formula  space group  functional  average I-site bond length (2 nearest neighbors) [Å]
NaO2I  C2/c, No. 15  DFT (PBEsol)  1.900